Calculated properties

PtAl2 (Fm-3m), Cl migration by the interstitial mechanism | r2SCAN+rVV10 on rescaled r2SCAN geometries (remark: not checked against measurements; a lower, broken-up form of the interstitial isn't counted; an unconverged hop may be higher; the barrier differs much at the rougher settings that chose the path) | activation barrier for 3D migration neglecting zero-point vibrational energy 0.38 eV | ZPE-corrected 3D migration barrier (ZPE from r2SCAN) 0.38 eV
PF3 adsorbed on Rh(111) precovered with 5.1 P per nm², 1.57 nm² cell | r2SCAN+rVV10//rev-vdW-DF2 (remark: the same calculation in rev-vdW-DF2 missed its lab check on clean surfaces; the surface itself rearranges; the slab's lower magnetic state isn't used; the clean surface's cell may differ in width) | shift in adsorption energy vs. the clean surface (positive if weaker) 0.41 eV
amorphous 4:1:1 indium-gallium-zinc oxide, O atom (bonded to 4 In; 3.97 Å from the defect) at interstitial H (charge -1; as H on metal; nearest metals In at 1.9 Å, In at 2.0 Å, Ga at 2.8 Å, In at 3.0 Å and In at 3.1 Å) | r2SCAN (remark: not checked against measurements; a learned potential made the glass; usually not the lowest form at this charge; without the cell's charged background, about 0.2 eV higher per unit of positive charge; with the core hole its sign may differ) | O 1s XPS binding energy shift (initial-state approximation) referenced to the mean of all O sites in the defect-free film -0.27 eV | initial-state oxygen 1s core-electron binding energy minus that of the same atom without the defect -0.11 eV
monoclinic ZrO2 (P21/c), F_i, charge -1, atom: Zr with 7 O at 2.07 to 2.36 Å and 1 F at 2.44 Å, 2.4 Å from the defect | HSE06 ΔSCF on r2SCAN geometries (remark: such values missed their lab check, which had only other elements) | binding-energy shift of the Zr 3d photoemission peak from its position in the defect-free material 0.12 eV
4H-SiC (P63mc), C_Si–Cl_C, 4H polytype, charge +3, Cs symmetry, local vibrational mode: the 3rd highest of 4, mostly of atoms other than the defect's C, in a phonon gap | r2SCAN (remark: its lab check passed, but had no case like this) | harmonic wavenumber 652 cm-1
w-ZnO:Mg with Mg at 25% of cation sites, located in every other (0001) cation plane, lowest unconstrained ferroelectric switching pathway identified for 48 f.u., Zn36Mg12O48 supercell, zero external stress | HSE06 on r2SCAN+rVV10 geometries | calculated bandgap energy (at the transition state) 3.09 eV
amorphous InGaZnO4, In atom (neighbours O at 2.08, 2.10, 2.14, 2.17 and 2.20 Å; nearest metal Ga at 3.04 Å; 5.9 Å from the defect) at an O vacancy holding one H (charge 0; as H on metal; the missing O was bonded to 1 In, 1 Ga and 1 Zn; nearest metals Ga at 1.8 Å, In at 2.0 Å, Zn at 2.5 Å, Zn at 2.8 Å and Ga at 3.6 Å) | HSE06 on r2SCAN geometries (remark: not checked against measurements; a learned potential made the glass; it may ionize in a larger cell; this method's Ga and In couplings were 30 to 70% too small in two measured radicals; the isotropic part lacks core polarization; this form is never the stable one in HSE06) | isotropic part of the ¹¹⁵In hyperfine tensor 91.0 MHz | principal value of A(¹¹⁵In) with the smallest magnitude 90.0 MHz | intermediate-magnitude principal value of the ¹¹⁵In hyperfine tensor 90.0 MHz | principal ¹¹⁵In hyperfine coupling constant of greatest magnitude 94.0 MHz
wurtzite-structure (B4) CoO(0001) with 5.7 bridging OH per nm², standing in for the native oxide of cobalt, reaction Hf(NEtMe)4 → Hf(NEtMe)3* + NEtMe* (with further changes of bonds; Hf(NEtMe)4 = tetrakis(ethylmethylamido)hafnium), surface cell area 1.40 nm² | optB88-vdW//r2SCAN+rVV10 (remark: r2SCAN+rVV10 missed its lab check on barriers; a higher saddle may lie on the way; includes a rearrangement of the surface; this method nearly closes the oxide's gap) | ETS − EIS, with the adsorbed state as initial state (IS) 0.55 eV